Task: estimate the r2SCAN+rVV10 result for W(110) on TaN(001) (rock salt structure).
Answer: contact angle 90 degrees and spacing 2.24 Å

Q: What does r2SCAN+rVV10 give for Sn(100) on TaN(001) (rock salt structure)?
A: The contact angle is 0 degrees and the spacing is 2.71 Å.